Calculated properties

## wurtzite-structure AlN alloyed with Y at 16.7% cation-site occupancy, Y atoms filling entire columns along c, σ = 0, Al₄₀Y₈N₄₈ cell, uniform +P → layered hexagonal → −P switching
r2SCAN+rVV10 results
½ΔP on switching, c-axis component: 118.6 μC/cm2
average displacement of the anions with respect to the cations: 1.133 Å
path-averaged Z* per anion: -2.98 e